DFT-PBE predicts that ordered In0.5Ga0.5Sb (P3m1, No. 156) has a lowest optical phonon at the zone centre (negative if imaginary) of 34.74 cm⁻¹.

DFT-PBEsol gives ZrGeO4 (P-4m2) a theoretical smallest direct gap of 0.869 eV.